[DFT (r2SCAN)] tetragonal Ba-Pt-Cu-Zn compound Ba2Pt4CuZn3 [P-4m2]: mean Bader charge on barium atoms = 1.31 e, mean Bader charge on platinum atoms = -0.97 e, mean Bader charge on copper atoms = 0.12 e, mean Bader charge on zinc atoms = 0.38 e
[DFT (r2SCAN)] Ca8Mg2Sn [Immm]: lightness in the CIE L*a*b* color space = 79, CIELAB a* (+ red, − green) = 0.00, color parameter b* = 6, CIELAB chroma C* = 6
[r2SCAN+rVV10] NaTlSrI4 [Imma]: mean Bader atomic volume of sodium = 11.0 Å3, mean Bader atomic volume of thallium = 32.6 Å3, mean Bader atomic volume of strontium = 21.0 Å3, mean Bader atomic volume of iodine = 56.0 Å3
[DFT (r2SCAN)] cubic Co-Rh compound CoRh3 [Pm-3m]: Co 3d projected DOS at the Fermi level (states/eV per Co atom) = 1.11, Rh 4d projected DOS at the Fermi level (states/eV per Rh atom) = 0.85
[r2SCAN+rVV10] KCuSe [Cmcm]: modulus of the copper nuclear quadrupole coupling e²Qq/h = 43.3 MHz, highest Cu NQR frequency = 21.7 MHz, electric field gradient (EFG) V_zz at selenium nuclei = -12.4 ×10²¹ V/m², quadrupole asymmetry parameter for selenium = 0.82
[DFT (r2SCAN)] Sr4GeN4 [C2/c]: Ge–N nearest-neighbor distance = 1.91 Å, Sr–N nearest-neighbor distance = 2.46 Å
[DFT (r2SCAN)] orthorhombic Zr-Rh-In compound ZrRh3In2 [Cmmm]: mean Bader charge on zirconium atoms = 1.70 e, mean Bader charge on rhodium atoms = -0.93 e, mean Bader charge on indium atoms = 0.55 e
[r2SCAN+rVV10] monoclinic BiCsGeTe3 [P21/m]: modulus of the bismuth nuclear quadrupole coupling e²Qq/h = 59.3 MHz, highest Bi NQR frequency = 9.28 MHz, electric field gradient (EFG) V_zz at germanium nuclei = -7.42 ×10²¹ V/m², quadrupole asymmetry parameter for germanium = 0.26, modulus of the germanium nuclear quadrupole coupling e²Qq/h = 35.2 MHz, highest Ge NQR frequency = 5.83 MHz